HSE06, of the electrons alone, at long wavelengths gives DyTiO3Cl (space group C2/m) a linear birefringence of 0.098 and a refractive index of 2.000.
DFT-HSE06 predicts that CsPN2 (space group C2/c) has a calculated smallest direct gap of 4.79 eV.
evGW0 gives beta-Ca2SiO4 (space group P2_1/c) a calculated Eg of 8.2 eV.
DFT-r2SCAN predicts that AgNb3O8 (space group Ibam) has a B0 of 195 GPa.
DFT-r2SCAN gives ScNiGe (space group Pnma) a defect-free London length λL calculated with r2SCAN, including the spin-orbit correction if any of 65 nm, a ξ_clean (r²SCAN, incl. spin-orbit coupling correction, if any) of 2696 nm, a product λ⟨ω²⟩ of EPC constant and mean square phonon frequency in r2SCAN, with any SOC correction of 143 meV² and a logarithmic moment ω_log of the Eliashberg spectral function at the r2SCAN level, after any spin-orbit correction of 17.1 meV.
r²SCAN's bands fitted to HSE06's (with spin-orbit coupling) predicts that AgZn2InTe4 (space group I-42m) has a HSE06+SOC band gap of the bands used of 1.22 eV.
DFT-r2SCAN predicts that LaCo5Ge3 (space group Pnma) has a shear modulus of 59 GPa and a modulus of elasticity of 152 GPa.
G0W0@r²SCAN predicts that ScInTe3 (space group R3m) has a calculated difference between the direct and fundamental G0W0 band gaps without excitonic effects of 0.11 eV.